Compound; Space group; Functional; Result
ordered CuGe0.5Si0.5Te2; Fmm2; r2SCAN+rVV10; "C44 23.3 GPa; C66 17.8 GPa"
Sr2AgSi2; C2/m; r2SCAN; C46 -6.4 GPa
Cu3OF5; P-1; r2SCAN; "C44 37.3 GPa; C55 56.5 GPa; C66 49.9 GPa; C14 -3.3 GPa; C15 10.7 GPa; C16 15.9 GPa"
Ba5Ca; C2/m; r2SCAN; "C11 14.1 GPa; C12 7.2 GPa; C13 6.0 GPa; C22 13.5 GPa; C23 7.9 GPa; C33 13.4 GPa"
hafnium dioxide; C2/m; r2SCAN; "C44 39.2 GPa; C55 34.1 GPa; C66 36.2 GPa; C15 -0.9 GPa; C25 -8.7 GPa; C35 -4.7 GPa"
CaSe2; C2/c; r2SCAN+rVV10; C46 1.3 GPa
Bi3CuS5; C2/m; r2SCAN; "C11 45.5 GPa; C12 22.2 GPa; C13 37.9 GPa; C22 81.4 GPa; C23 27.2 GPa; C33 92.4 GPa"
Y2IrPtGa4; Amm2; r2SCAN; "C44 39.1 GPa; C55 60.2 GPa; C66 84.8 GPa"
La3FeC4; C2/m; r2SCAN; "C44 53.1 GPa; C55 41.9 GPa; C66 17.6 GPa; C15 -36.1 GPa; C25 12.7 GPa; C35 16.1 GPa"
ZrGe2; Cmcm; r2SCAN; "C11 210 GPa; C12 67.9 GPa; C13 83.8 GPa; C22 178 GPa; C23 65.3 GPa; C33 241 GPa"
Rh2IrSe6; C2/m; r2SCAN; "C11 232 GPa; C12 77.1 GPa; C13 75.9 GPa; C22 206 GPa; C23 71.3 GPa; C33 133 GPa"
La3Cu4; Cmcm; r2SCAN; "C11 97.5 GPa; C12 52.3 GPa; C13 49.9 GPa; C22 77.6 GPa; C23 56.6 GPa; C33 69.7 GPa"